Simulation summary

compound, symmetry, case, theory, remark, result
V_Al on the Al-terminated (100) surface of CsCl-type ScAl, -, "lowest-energy termination, no surface reconstruction", PBEsol, the same calculation in r2SCAN missed its lab check on pure metals' adatoms, "migration barrier 1.22 eV; activation energy of diffusion, formation plus migration (stoichiometric crystal at 300 °C) 1.83 eV"
diffusion of the Si vacancy along the coincidence interface of tetragonal MoSi2(110) with N-terminated wurtzite AlN(000-1), -, "lattices matched 4:9 by surface cells, in-plane rotation 0.1°, AlN lattice strained to fit by -2.8% and -3.1%", r2SCAN, this method missed its lab check; an idealized interface, "migration barrier (along [-111]) 1.20 eV; migration barrier (in the plane, perpendicular to [-111]) 1.61 eV; migration barrier in the easiest direction minus the bulk's 0.62 eV; migration barrier in the easiest direction minus the bulk's, plus the segregation energy -0.89 eV"
Nb, Im-3m, "B migration by the interstitial mechanism, path: the lowest for long-range travel", RPBE, an unconfirmed saddle, migration barrier 0.88 eV
diffusion of the Si self-interstitial along the (101) twin boundary in C54 TiSi2, -, a < b < c, PBEsol, not checked against measurements; may depend on the cell's width, "migration barrier (along [-101]) 0.34 eV; migration barrier in the easiest direction minus the bulk's 0.24 eV; migration barrier in the easiest direction minus the bulk's, plus the segregation energy 0.55 eV"
Al2Ca, #227, interstitial Ca, RPBE, the same calculation in r2SCAN missed its lab check on diffusion in compounds; its lowest form is Ca on Al's site plus Al interstitial; a lower path may exist, "migration barrier 1.09 eV; activation energy of diffusion, formation plus migration (stoichiometric crystal at 300 °C) 4.93 eV; migration barrier counted from the lowest metastable state on its path 0.06 eV"
zirconium(III) nitride (ZrN), #225, Ta diffusing interstitially, r2SCAN, not checked against measurements, migration barrier (in all three dimensions) 1.28 eV; solution energy at the highest saddle (against bulk Ta) 12.02 eV
ferroelectric orthorhombic hafnium dioxide, -, "v_Hf-mediated W_Hf diffusion, path: the lowest for long-range travel along one line, charge -2", r2SCAN, not checked against measurements, migration barrier 2.92 eV
pentatitanium trisilicide (Ti5Si3), #193, Si_Ti-V_Ti pair, r2SCAN, this method missed its lab check on diffusion in compounds; a lower path may exist; uses lower magnetic states in which it wasn't relaxed, "migration barrier (in the basal plane) 2.86 eV; activation energy of diffusion, formation plus migration (in the basal plane, stoichiometric crystal at 300 °C) 8.99 eV; migration barrier counted from the lowest metastable state on its path (in the basal plane) 2.75 eV; migration barrier (along c) 1.84 eV; activation energy of diffusion, formation plus migration (along c, stoichiometric crystal at 300 °C) 7.96 eV"
the Al adatom on fcc Al(311), -, "in a larger cell of 132 sites, ideal cut", PBEsol, the same calculation in r2SCAN missed its lab check; a lower path may exist; no saddle was resolved above the path's highest minimum; the saddle point is unconfirmed, migration barrier (across [0-11]) 0.83 eV
Nb adatom on the Al termination of DO22 Al3Nb(101), -, "lowest-energy termination, no surface reconstruction", RPBE, the same calculation in r2SCAN missed its lab check on pure metals' adatoms; its lowest form is Nb on Al's site plus Al adatom; a lower path may exist; this ideal face wouldn't be stable in equilibrium, "migration barrier (across [010]) 2.11 eV; activation energy of diffusion, formation plus migration (across [010], stoichiometric crystal at 300 °C) 2.79 eV; saddle-point energy relative to the unreconstructed defect (across [010]) 1.22 eV"
tungsten silicide (WSi2), #139, "Al diffusion via vacancies, substitutional on the Si site, paired with V_Si", r2SCAN, not checked against measurements; activation energies built on it missed their lab check, migration barrier (within the (001) plane) 0.63 eV; upper bound on the migration barrier (in all three dimensions) 1.97 eV; top of the highest hop in which the guest moves (above the lowest guest-vacancy pair) 0.59 eV
the Zr vacancy on Al/Zr-terminated L12 Zr3Al(111), -, ideal cut, PBEsol, the same calculation in r2SCAN missed its lab check on pure metals' adatoms, "migration barrier 0.87 eV; activation energy of diffusion, formation plus migration (stoichiometric crystal at 300 °C) 1.78 eV"